interstitial F in a stack of amorphous HfO2 between TiN(001) electrodes with 5.2 more O per nm² (8.8 Å from the electrode's outer plane at interface 1, in the amorphous HfO2, 8.6×10¹³ per cm²) was studied in LAK (remark: one site in one model), where its charge state q(EF = EF,electrode) equals -1 e, its number of electrons donated to the metal gate by the defect, Bader partitioning equals -0.32 and its net atomic charge of F from Bader analysis equals -0.78 e.
an O vacancy in a stack of monoclinic ZrO2(010) between TiN(001) electrodes (4.6 Å from the electrode's outer plane at interface 1, in the monoclinic ZrO2, at a site bonded to 3 Zr, 9.2×10¹³ per cm²) was studied in LAK (remark: one site in one model; includes another atom's leaving its site; the charge is unsure), where its charge state q(EF = EF,electrode) equals 1 e.